DFT results

compound	symmetry	system	functional	remark	result
Chevrel-phase KMo6S8	-	H_i×, 30-atom cell, chemical potentials of the pure elements	r2SCAN+D3(BJ)	-	E_f -0.1 eV
(1 0 0) Sc2Cu2In surface	P4/mbm	14.3 Å thick layer	r²SCAN	-	nearest-neighbor distance averaged over all atoms 2.636 angstrom; extent of the slab's atomic coordinates along the surface normal 12.83 angstrom; shortest nearest-neighbor distance 2.484 angstrom
BaPd4SnP2	P4/mmm	V_Ba×, 32-atom cell, chemical potentials of the pure elements	HSE06	doubtful: it includes the strain energy of another functional's geometry	E_f 3.8 eV
CuNi2Ag3Al2	Pmm2	-	HSE06	-	mean atomic volume 14 Å³ per atom